Computed values

crystal & space group & functional & remark & elastic constant (C44) [GPa] & elastic constant (C55) [GPa] & elastic constant (C66) [GPa] & elastic constant (C15) [GPa] & elastic constant (C25) [GPa] & elastic constant (C35) [GPa] \\
\hline
strontium silver gallium fluoride Sr2AgGaF8 & #12 & r²SCAN & elastically unstable & 4.4 & 16.1 & -3.4 & 0.2 & -5.5 & 3.2 \\